YFeAl2 [Cmcm, #63]; r2SCAN; modulus of rigidity: 51 GPa; tensile modulus: 129 GPa
PrAlO3 [I4/mcm], (112) surface; r2SCAN; specific surface energy: 1.76 J/m²